First-principles data

CoPtNiAl (R3m), (11-20) surface, 8.1 Å film | PBEsol | mean nearest-neighbour distance: 2.387 Å | geometric slab thickness excluding atomic radii: 7.174 Å | smallest interatomic separation: 2.299 Å
layered LiRhO2 (R-3m), (11-20) surface, 4.6 Å film | r²SCAN | VBM depth below vacuum: 4.5 eV
MnO5SiZn (P-1), tantalum incorporated on the manganese sublattice (site 1 of 2), substituted fraction x = 1/4 | HSE06 (remark: not the ground state; doubtful: it includes the strain energy of another functional's geometry) | substitution energy E_sub: -5.0 eV
AuNSr6 (C2/m) | SOGGA | near-Fermi-level density of states (DOS, window half-width ≈ 0.4 eV): 0.786 states/eV per atom
Ca3RhIn3Ge2 (P-62m) | r²SCAN | formation energy from the elements: -0.7 eV per atom
TaMoSSe3 (P3m1), neutral Ta vacancy (next to 3 S and 3 Se), 48-atom cell, from the pure elements | r²SCAN-L (remark: doubtful: it includes the strain energy of another functional's geometry) | ΔEf: 3.9 eV
MnZr4 (110) (I4/m), 11.0 Å slab | HSE06 | near-Fermi-level density of states (DOS, window half-width ≈ 0.2 eV): 0.883 states/eV per atom
Mo3NPd2 (001) (P4_132), 5.1 Å slab | r²SCAN+SOC | work function Φ: 4.4 eV
CrIr6Pd (P4/mmm) | PBEsol | near-Fermi-level density of states (DOS, window half-width ≈ 0.4 eV): 0.967 states/eV per atom | spin polarisation near the Fermi level: 5.46 % | largest atomic spin magnetic moment: 0.646 Bohr magnetons
CmAs (001) (Fm-3m), 5.8 Å slab | HSE06 | near-Fermi-level density of states (DOS, window half-width ≈ 0.2 eV): 0.069 states/eV per atom | spin polarisation near the Fermi level: 72.58 % | largest atomic spin magnetic moment: 6.810 Bohr magnetons
Cd4Hg2S5Te (C222), neutral cadmium-site vacancy, 24-atom supercell, referenced to the pure elements | PET-OMat-S+D3(BJ) (machine-learned potential) | ΔEf: 3.2 eV
Al2Pd7Sr3 (R-3m) | PET-OMat-S (machine-learned potential) | softest optical mode frequency at q = 0 (negative if unstable): 67.35 cm⁻¹
Cl6Cs2NaTi, (110)-oriented film, ≈11-Å-thick layer | SOGGA | net spin moment: 0.1 μB per atom
Ta3MoSi2 (Fmm2), (110) surface, 6.5 Å film | PBEsol | work function Φ: 4.2 eV
CuIn4MnSe8 (R3m), neutral native indium interstitial, calculated in a cell of 28 atoms | r²SCAN | near-Fermi-level density of states (DOS, window half-width ≈ 0.4 eV): 0.094 states/eV per atom | spin polarisation near the Fermi level: -5.38 % | total spin moment per cell: 9.87 Bohr magnetons | largest atomic spin magnetic moment: 4.463 Bohr magnetons
BaH10Rh2Sr3 (Pmm2) | r²SCAN | volume: 14 Å^3/atom